DFT results

TaWSe₄ (P6̄m2, No. 187), niobium-on-tantalum substitution (Nb(Ta)), 1 in 4 by PBE+D3(BJ) -> lattice constant a 3.363 angstrom, c lattice constant 12.53 angstrom, average of the 6 shortest interatomic distances from the doping site 2.586 angstrom, lattice volume change on a per-atom basis -0.176 %
CrCoCu (Imm2, No. 44) by MACE-MPA-0 (machine-learned potential) (remark: doubtful: it relaxed to a cell whose proportions differ from the given one's by over 8%) -> VRH shear modulus G 67.91 GPa, VRH Young's modulus 177.4 GPa, Voigt-Reuss-Hill Poisson ratio ν_VRH 0.306, aggregate compressional wave velocity VP 5.358 km/s, polycrystalline transverse sound velocity 2.833 km/s, Debye temperature from elastic wave velocities 418.7 K
YLuTaNbO₈ (P2, No. 3) by DFT (PBE) -> electron effective mass 3.61 m_0
WMoS₂Se₂ (P3m1, No. 156), neutral sulfur vacancy (V(S)) (site 1 of 4), 36-atom cell, from the pure elements by DFT (PBE) (remark: doubtful: it includes the strain energy of another functional's geometry) -> defect formation enthalpy ΔHf 2.95 eV